crystal	symmetry	theory	electron effective mass [m₀]
tetragonal Ra2TiTaO6	I4/mmm	r2SCAN+U	0.73
monoclinic YAcW2N6	C2/c	DFT (r2SCAN)	2.70
triclinic C14H14N2O	P-1	r2SCAN+rVV10	7.20
monoclinic BaRuCl6	C2/c	r2SCAN+rVV10	25.00
TlPbMnCl5	C2/c	r2SCAN+U+rVV10	1.10
tetragonal Sr4ZrTi3O12	P4/mmm	DFT (r2SCAN)	0.71
rhombohedral Cs4CdNi3F12	R-3m	r2SCAN+U	10.00
monoclinic RbHgCl2F	P2_1/m	r2SCAN+rVV10	0.57
rhombohedral Na2MoCl6	R-3	r2SCAN+U+rVV10	2.70
monoclinic AgNpBr5	C2/c	r2SCAN+rVV10	18.00
rhombohedral Y3Ag3TiS8	R-3m	DFT (r2SCAN)	2.30
trigonal MgAlIO6	P-31c	DFT (r2SCAN)	0.61